Calculated properties

compound & space group & case & functional & remark & surface energy σ [J/m2] \\
\hline
LuNi & Pnma & (010)-oriented surface, 4.0 Å thick film & r²SCAN+rVV10 & - & 1.7 \\
AuSnSb2 & Cmmm & (100) surface, 5.9 Å film & vdW-DF3-opt2 & doubtful: it includes the strain energy of another functional's geometry & 0.4 \\